DFT results

We ran rev-vdW-DF2//r²SCAN+rVV10 on the removal of one surface atom as AsO(g) on initially unpassivated GaAs(110) with oxygen adsorbed to an areal density of 13.3 atoms/nm² (1.35 nm² cell) (remark: not checked against measurements; a rebuilt layer, which a real surface needn't reach; an upper bound) and found that its energy required for removal at the least strongly held site found, any ligands being taken from the surface is 4.36 eV. When the removal of one surface atom as TiF4(g) on HF-adsorbed anatase TiO2(001) (3.1 HF/nm², initially bare) (1.28 nm² cell) is calculated with RPBE//r²SCAN+rVV10 (remark: not checked against measurements; a rebuilt layer, which a real surface needn't reach; an upper bound; the starting surface has a lower form), the energy required for removal at the least strongly held site found, any ligands being taken from the surface is 4.07 eV. We ran r²SCAN+rVV10 on the removal of one surface atom as ZrF4(g) on hydroxylated m-ZrO2(001) [7.5 bridging OH nm⁻², 7.5 OH nm⁻² → F] (1.07 nm² cell) (remark: not checked against measurements; an upper bound) and found that its energy required for removal at the least strongly held site found, any ligands being taken from the surface is 6.36 eV. When the removal of one surface atom as SiH4(g) on 4H-SiC(11-20), clean before adsorbing 22.4 H nm⁻² (1.07 nm² cell) is calculated with RPBE//r²SCAN+rVV10 (remark: not checked against measurements; a rebuilt layer, which a real surface needn't reach; an upper bound), the energy required for removal at the least strongly held site found, any ligands being taken from the surface is 3.25 eV. We ran r²SCAN+rVV10 on the removal of one surface atom as GaCl3(g) on (0001) surface of GaN, three quarters of its topmost gallium atoms capped by NH2 and the remainder by NH3, after exchanging 5.7 NH2 per square nanometer for chlorine (1.05 nm² cell) (remark: not checked against measurements; an upper bound; the polar slab has an unscreened field) and found that its energy required for removal at the least strongly held site found, any ligands being taken from the surface is 6.37 eV. We ran r²SCAN+rVV10 on the removal of one surface atom as SrF2(g) on reconstructed hydroxylated tetragonal SrTiO3(001), SrO-terminated, with OH bridging two Sr and lattice OH, after replacing 3.3 OH per nm² by F (1.21 nm² cell) (remark: not checked against measurements; an upper bound) and found that its energy required for removal at the least strongly held site found, any ligands being taken from the surface is 4.79 eV. When the removal of one surface atom as RhF(g) on F-adsorbed Rh(111) (θ = 16.1 F/nm², initially adsorbate-free surface) (0.75 nm² cell) is calculated with RPBE//r²SCAN+rVV10 (remark: not checked against measurements; a rebuilt layer, which a real surface needn't reach; an upper bound; r2SCAN+rVV10's magnetism here may be an artefact), the energy required for removal at the least strongly held site found, any ligands being taken from the surface is 3.72 eV. When the removal of one surface atom as SiH(g) on pristine p(2×2)-reconstructed Si0.5Ge0.5(100) slab with tilted dimers after H adsorption at 1.6 per nm² (1.23 nm² cell) is calculated with r²SCAN+rVV10 (remark: not checked against measurements; an upper bound; one random arrangement of the alloy), the energy required for removal at the least strongly held site found, any ligands being taken from the surface is 6.40 eV. We ran RPBE//r²SCAN+rVV10 on the removal of one surface atom as GeCl2(g) on H-capped Ge(100)-(2×1) dimer surface, one H per dimer atom, after Cl substitution of 1.6 H per square nanometre (1.28 nm² cell) (remark: not checked against measurements; an upper bound) and found that its energy required for removal at the least strongly held site found, any ligands being taken from the surface is 3.20 eV. When the removal of one surface atom as IrO2(g) on O-adsorbed Ir(100) (θ = 6.8 O/nm², initially adsorbate-free surface) (1.18 nm² cell) is calculated with RPBE//r²SCAN+rVV10 (remark: not checked against measurements; an upper bound), the energy required for removal at the least strongly held site found, any ligands being taken from the surface is 4.57 eV. We ran rev-vdW-DF2//r²SCAN+rVV10 on the removal of one surface atom as Zr(g) on initially unpassivated ZrN(100) with iodine adsorbed to an areal density of 2.4 atoms/nm² (0.84 nm² cell) (remark: not checked against measurements; an upper bound) and found that its energy required for removal at the least strongly held site found, any ligands being taken from the surface is 9.66 eV. When the removal of one surface atom as CF2(g) on initially bare diamond(100), with symmetric dimers (2×1), after adsorbing 4.0 HF per nm² (1.01 nm² cell) is calculated with rev-vdW-DF2//r²SCAN+rVV10 (remark: not checked against measurements; an upper bound; r2SCAN+rVV10's magnetism here may be an artefact), the energy required for removal at the least strongly held site found, any ligands being taken from the surface is 8.32 eV. When the removal of one surface atom as NH3(g) on rearranged form of amorphous Si3N4 with F and NH, after adsorbing 0.9 HF per nm² (1.16 nm² cell) is calculated with rev-vdW-DF2//r²SCAN+rVV10 (remark: not checked against measurements; a rebuilt layer, which a real surface needn't reach; an upper bound; one patch of a glass that a learned potential made), the energy required for removal at the least strongly held site found, any ligands being taken from the surface is 4.47 eV. We ran r²SCAN+rVV10 on the removal of one surface atom as H2O(g) on rearranged OH-terminated amorphous SiO2 after adsorption of 2.8 HF/nm² (1.45 nm² cell) (remark: not checked against measurements; a rebuilt layer, which a real surface needn't reach; an upper bound; one patch of a glass that a learned potential made) and found that its energy required for removal at the least strongly held site found, any ligands being taken from the surface is 0.72 eV. We ran rev-vdW-DF2//r²SCAN+rVV10 on the removal of one surface atom as CoI(g) on pristine CoSi2(111) slab with Si-Co-Si trilayer termination after I adsorption at 3.6 per nm² (1.10 nm² cell) (remark: not checked against measurements; an upper bound) and found that its energy required for removal at the least strongly held site found, any ligands being taken from the surface is 6.38 eV. When the removal of one surface atom as H2O(g) on fluorinated m-HfO2(001), 7.6 bridging F nm⁻², after an uptake of 7.6 HF nm⁻² (1.05 nm² cell) is calculated with RPBE//r²SCAN+rVV10 (remark: not checked against measurements; a rebuilt layer, which a real surface needn't reach; an upper bound; the starting surface has a lower form), the energy required for removal at the least strongly held site found, any ligands being taken from the surface is 0.28 eV.